SiSn (space group Imm2) / PET-OMAD-S (machine-learned potential) / shear modulus (Hill average): 23.63 GPa / Young's modulus (Hill average): 61.74 GPa / Poisson's ratio (Hill average): 0.306 / Vickers hardness (empirical estimate): 3.569 GPa / longitudinal speed of sound in a polycrystal: 4.432 km/s / transverse speed of sound in a polycrystal: 2.343 km/s